Relaxed structures from a DFT study of these cases:
- the reaction In* + 3 HCl(g) + CO(g) → In vacancy holding 3 H + InCl3(CO)(g) at a top In atom (originally bonded to 5 O) on bare bixbyite In2O3(111)
- the reaction InCl3* + CO(g) → InCl3(CO)* at a top In atom (originally bonded to 5 O) on bare bixbyite In2O3(111)
- the reaction InCl3(CO)* + 3 H* (on O) → In vacancy holding 3 H + InCl3(CO)(g) at a top In atom (originally bonded to 5 O) on bare bixbyite In2O3(111)
- the etch reaction 1/2 In2O3(s) + 3 HCl(g) + CO(g) → InCl3(CO)(g) + 1.5 H2O(g) of bulk In2O3 (Ia-3)
- a top In atom (originally bonded to 5 O) carrying 3 Cl (the surface has 3 H on its O atoms) on bare bixbyite In2O3(111)
- a top In atom (originally bonded to 5 O) carrying 3 Cl and 1 CO (the surface has 3 H on its O atoms) on bare bixbyite In2O3(111)

They can include metastable forms and reference structures, such as a clean host or a free molecule. Learned potentials proposed many of the starting structures, and made any amorphous part.

A slab (CCl3H3In48O73), relaxed in r2SCAN+rVV10 with the first 40 atoms held:
128
Lattice="14.3236 0 0 -7.1618 12.4046 0 0 0 27.5" pbc="T T F"
O -0.072 6.263 6
O 1.769 9.211 6
O -1.705 9.331 6
O 3.417 6.011 6.369
O -3.668 6.436 6.37
O 0.243 12.359 6.369
O 10.505 0.03 6.508
O 8.788 2.981 6.468
O 1.933 3.287 6.508
O 5.347 3.3 6.468
O 7.343 6.12 6.468
O 9.039 9.083 6.508
In -0.003 8.268 6.784
In 6.966 1.944 6.857
In 9.152 5.06 6.857
In 5.36 5.396 6.857
In -1.804 5.543 6.966
In 3.259 8.071 6.965
In -1.463 11.191 6.966
In 10.611 2.016 7.104
In 3.6 2.203 7.105
In 1.517 5.307 7.093
In 7.267 8.181 7.105
In -3.327 8.433 7.094
In 1.802 11.065 7.093
In 0.326 2.225 7.333
In -5.4 11.005 7.333
In 5.066 11.575 7.333
O 1.904 0.682 7.372
O 12.775 1.308 7.37
O 6.798 10.41 7.373
O 5.116 0.781 7.595
O 11.085 4.04 7.595
O 5.277 7.579 7.595
O -0.346 4.232 7.854
O 3.665 9.989 7.854
O -3.326 10.585 7.854
O 1.596 7.308 8.069
O -1.633 7.364 8.07
O 0.03 10.133 8.069
O 7.246 2.187 8.942
O 8.781 5.154 8.945
O 5.428 5.061 8.976
O 10.531 1.808 9.219
O 3.485 2.385 9.242
O 7.475 8.206 9.236
O 1.964 4.837 9.407
O -3.918 8.302 9.365
O 1.973 11.623 9.359
O 0.299 1.987 9.461
O -5.589 11.147 9.478
O 5.276 11.675 9.471
In 10.529 3.995 9.732
In 2.053 0.848 9.784
In 5.369 1.327 9.788
In 12.58 1.36 9.826
In 5.577 7.11 9.768
In 6.847 10.217 9.826
In 0.009 4.133 9.972
In 7.134 4.13 9.978
In -3.571 10.331 9.968
In 3.566 10.325 9.978
In 8.731 1.143 10.141
In 1.75 6.887 10.105
In -2.048 7.44 10.122
In 0.288 10.441 10.112
In 8.962 6.974 10.161
In 3.827 4.225 10.342
O -0.296 6.273 10.462
O 1.858 8.977 10.5
O -1.588 9.549 10.511
O -1.94 3.402 10.568
O 5.173 9.025 10.59
O -3.253 12.379 10.59
O 6.845 0.057 10.718
O 10.821 5.878 10.69
O 3.786 6.438 10.772
O 5.578 3.09 11.03
O 8.888 3.236 10.952
O 7.101 6.082 10.997
O 1.657 1.018 11.843
O 12.717 0.965 11.878
O 7.127 10.559 11.872
O 0.278 4.046 12.104
O -3.818 10.112 12.123
O 3.46 10.678 12.103
O 9.135 0.726 12.26
O 9.207 7.53 12.33
O 3.154 4.224 12.446
O -1.952 7.535 12.436
H 6.441 2.571 12.546
In -0.374 6.04 12.605
In 2.051 9.112 12.638
O 0.287 10.263 12.556
O 1.467 6.996 12.65
In -1.794 9.618 12.682
In -3.948 12.234 12.716
In 7.222 0.038 12.814
In 10.717 6.088 12.818
In -1.546 2.972 12.855
In 3.548 6.252 12.885
In 5.327 9.594 12.852
In 11.068 0.188 12.992
In 1.744 2.801 13.028
In 9.049 2.917 13.022
In 8.608 9.499 12.993
In 7.404 6.403 13.063
In 14.289 0.015 13.15
O 7.019 2.181 13.258
H 5.447 4.625 13.393
O -1.931 11.821 13.428
O -1.975 4.98 13.456
O 8.968 4.998 13.456
O 3.771 8.246 13.451
O 10.914 2.25 13.624
O 5.493 5.577 13.569
O 6.915 8.355 13.599
O -5.488 11.365 13.931
O 5.385 11.449 13.943
O 0.028 1.999 13.956
O 3.156 1.527 14.161
H 2.619 1.161 14.881
Cl -1.957 9.3 15.251
Cl 0.642 12.059 15.401
C 5.396 1.981 15.474
In -1.82 11.827 15.494
O 5.332 3.078 15.716
Cl -3.148 12.143 17.36
